We ran transition-state theory on r²SCAN+rVV10 on the reaction Ru(EtCp)(NC4H4) → C11H12NRu* + H* (by C-H scission; Ru(EtCp)(NC4H4) = (ethylcyclopentadienyl)(pyrrolyl)ruthenium) on clean (110) facet of W (1.13 nm² periodic slab, gas held at 10 Pa) (remark: this method missed its lab check on sticking probabilities; assumes that the H is carried off; crowded by its periodic images; the adsorbed molecule has a nearly broken bond; with estimated vibrations) and found that its log10 of the net rate per site in s⁻¹, ignoring competing reactions (150 °C) is -3.2, its log10 of the net rate per site in s⁻¹, ignoring competing reactions (250 °C) is -0.1, its log10 of the net rate per site in s⁻¹, ignoring competing reactions (350 °C) is 2.0 and its log10 of the net rate per site in s⁻¹, ignoring competing reactions (450 °C) is 3.4.